DFT results

vacancy on an O site with Cl incorporated, near the interface of SiO₂ on Si₃N₄, 0.2 Å into the amorphous Si3N4 from interface 1 by TASK (remark: one site in one model; shallow levels aren't counted; the defect moves or rebonds away from this site) → stable charge with the Fermi level at the VBM of amorphous Si3N4 1 e, stable charge with the Fermi level at the CBM of amorphous Si3N4 -1 e
bare, unpassivated amorphous Al₂O₃, W atom (in F5W; bonded to 5 F, and to 2 O of the surface) of reacted WF6 (split into F5W (on Al and O) and F (on Al)), coverage 0.90 per nm² by r2SCAN ΔSCF on r2SCAN+rVV10 geometries (remark: its lab check passed, but had no case like this; one small patch, and a learned potential made the glass; its calibration, in a metal, may not carry over; other products may be lower; less sure, as electrons probably drifted into a level that the hole pulls down; functionals disagree widely; less sure for a transition metal in a compound) → core-level W 4f7/2 binding energy (from the vacuum level of the adsorbate-free surface, calibrated to one measured line) 43.27 eV
ordered PbZr₀.₅Ti₀.₅O₃ (R3m), point defect Au_Pb, on the 3a site with 9 O neighbours at a mean 2.77 Å by r2SCAN (remark: this charge state isn't settled) → distance from the Au atom to its nearest neighbour, O (charge +3) 2.00 Å, displacement of the Au atom from the lattice site (charge +3) 1.61 Å, distance from the Au atom to its nearest neighbour, O (charge +1) 2.00 Å, displacement of the Au atom from the lattice site (charge +1) 1.43 Å, distance from the Au atom to its nearest neighbour, O (charge -1) 2.06 Å, displacement of the Au atom from the lattice site (charge -1) 1.21 Å
iPrOH adsorbed on fluorinated bixbyite In2O3(111), with 3.4 bridging F per nm², coverage 0.56 per nm², intact by r2SCAN+rVV10 → deformation energy of the surface 0.20 eV, deformation energy of the adsorbate 0.06 eV, interaction energy of the deformed adsorbate and surface -1.74 eV, nonlocal dispersion term of the adsorption energy -0.29 eV
substrate-free Hf₀.₅Zr₀.₅O₂ film 8 cation layers thick, cut parallel to the (110) plane of the monoclinic P21/c crystal, Hf and Zr in alternate planes, with 1 HCl taken up on each face per 38 Å² cell by r2SCAN+rVV10 (remark: not checked against measurements; sensitive to the arrangement of H) → mean cation Bader charge in cation layer 1 (counted from the face with the higher vacuum level) 2.61 e, mean cation Bader charge in cation layer 2 (counted from the face with the higher vacuum level) 2.67 e, mean cation Bader charge in cation layer 3 (counted from the face with the higher vacuum level) 2.66 e, mean cation Bader charge in cation layer 4 (counted from the face with the higher vacuum level) 2.66 e, mean cation Bader charge in cation layer 5 (counted from the face with the higher vacuum level) 2.66 e, mean cation Bader charge in cation layer 6 (counted from the face with the higher vacuum level) 2.66 e
ordered ZnSe₀.₂₅S₀.₇₅ (P4̄3m), point defect Sb_S, an ordered alloy by HSE06 (remark: this charge state isn't settled) → distance from the Sb atom to its nearest neighbour, Zn (charge 0) 2.52 Å, displacement of the Sb atom from the lattice site (charge 0) 0.07 Å, distance from the Sb atom to its nearest neighbour, Zn (charge -1) 2.49 Å, displacement of the Sb atom from the lattice site (charge -1) 0.01 Å
Si–Si scission by aqueous NH₄⁺/HF₂⁻ in SiH₂F-SiH₃ (Si cluster model), 3 further explicit waters, etchant at 1 mol/L, its parts already together, associative path by PBE0-D3(BJ)/SMD//B3LYP-D4 (remark: this method missed its lab check; the change with temperature is unreliable) → log10 of the Eyring rate per bond in s⁻¹ (80 °C, 1 mol/L of preassociated etchant) 0.5
monoclinic ZrO2 (P21/c), Mn on Zr's site, charge 0, spin 3/2, about C1 symmetry, nucleus: Mn with 6 O at 1.84 to 2.16 Å, part of the defect and with the most spin by DD-PBE0 on HSE06 geometries (remark: not checked against measurements) → quadrupole coupling eQVzz/h of ⁵⁵Mn -16.5 MHz
w-InN, point defect La_In, neutral, 1e20 defects/cm³, averaged over directions by PBEsol (partly with r2SCAN force constants) + T-matrix and Boltzmann transport (remark: the same calculation in r2SCAN missed its lab check; the host's gap nearly or wholly closes in this functional) → lattice thermal conductivity at 200 K 90.6 W/(m K), lattice thermal conductivity at 400 K 49.8 W/(m K), lattice thermal conductivity at 600 K 33.5 W/(m K)
clean MgO(100) slab, ligand transfer O* + WOF4 → O-WOF3* + F*, which hands F to a top Mg atom (originally bonded to 5 O), 1.41 nm² cell by r2SCAN+rVV10 (remark: not checked against measurements) → adsorption energy before reaction (negative if bound) -2.92 eV, reaction energy (from the separated reactants to the product) -0.43 eV
interstitial O in amorphous In-Ga oxide (In:Ga = 2:1), at a site where it rests at charge 0 as a peroxide ion, with O bonded to Ga at 2.14 Å, In at 2.24 Å, In at 2.44 Å, and O bonded to Ga at 2.05 Å, In at 2.23 Å, In at 2.40 Å, In at 2.63 Å, Fermi level at the conduction band minimum, against ½O2 by r2SCAN (remark: a learned potential made the glass; not checked against measurements, and a related check on crystals missed; a single hole may be bound too weakly; one site in one model; a lower form of another sort isn't counted) → formation energy (charge -1) 0.08 eV
amorphous indium gallium zinc oxide with an atomic ratio of In:Ga:Zn = 1:4:1, Ga atom (bonded to 4 O; to 5 O without the defect; 2.31 Å from the defect) at an O vacancy with one H 3.1 Å away (charge -1; as H on metal; the missing O was bonded to 3 Ga; the metals nearest to the vacant site are Ga at 1.6 Å, Ga at 2.3 Å, Ga at 2.6 Å, Ga at 3.0 Å and Zn at 3.2 Å) by r2SCAN (remark: not checked against measurements; a learned potential made the glass; it may ionize in a larger cell; metals trap two of the electrons, and in HSE06 such forms are almost never as stable as charge +1; includes a lasting rearrangement of the glass; without the cell's charged background, about 0.2 eV higher per unit of positive charge; with the core hole its sign may differ) → initial-state Ga 1s binding-energy shift (relative to its element's mean in the defect-free film) 0.03 eV, initial-state Ga 1s binding-energy shift (relative to the same atom without the defect) 0.22 eV
SiGe (F-43m) at a substitutional Be doping level of 7.3×10²⁰ cm⁻³ (Si-site dopant fraction x = 3.12%), ordered alloy, periodic array of neutral dopants, at the undoped r2SCAN lattice, no spin-orbit coupling by r2SCAN (remark: not checked against measurements) → shift of the valence band edge on doping (aligned at the host's cores) 0.175 eV, spectral weight kept by the valence band edge 95 %, share of the valence band edge on Be 2.8 %, shift of the conduction band edge on doping (aligned at the host's cores) 0.094 eV, spectral weight kept by the conduction band edge 99 %, share of the conduction band edge on Be 0.4 %
Ni(111) with adsorbed HCOOH and no other surface species or termination layer, coverage 1.20 per nm², intact by vdW-DF2 → shortest bond from adsorbate O to surface Ni 2.12 Å
rutile GeO₂ (P42/mnm) containing 1.5×10²¹ cm⁻³ substitutional Ce on Ge sites (4.17% site fraction), periodic array of neutral dopants, at the undoped r2SCAN lattice, site symmetry mmm, no spin-orbit coupling by r2SCAN (remark: not checked against measurements; another form is close in energy, and other methods may prefer it) → calculated mean energy of the impurity band in the gap (above the valence band edge) 2.57 eV, calculated bottom of the impurity band in the gap (above the valence band edge) 2.57 eV, calculated top of the impurity band in the gap (above the valence band edge) 2.57 eV, filling of the impurity band in the gap 0.0 %, share on Ce of the impurity band in the gap 99 %, share on Ce's neighbors of the impurity band in the gap 0.0 %
GaInO₄Zn (P2/m), Sn_In-N_O, with its cations ordered, on the In site with 6 O neighbours at a mean 2.19 Å and the O site with 1 Ga + 3 In neighbours at a mean 2.15 Å, net spin 1 μB at charge +3 and 2 μB at charge +2, in a metastable form at charge +2 by HISS (remark: it has rearranged away from the named sites; one charge is never the lowest (negative U); the pair isn't bound at some charges; one vibration describes it poorly; from an extrapolated curve; such barriers missed their lab check, and real ones can be far lower) → classical capture barrier from the configuration-coordinate curves (electron capture at charge +3) 0.14 eV, Marcus capture barrier (electron capture at charge +3) 0.12 eV, Marcus capture barrier (hole capture at charge +2) 0.70 eV